Calculated properties

compound & space group & theory & phonon-limited resistivity at 300 K [μΩ cm] \\
\hline
Ti3TaSi2 & Cmmm & DFT (r2SCAN) & 48.2 \\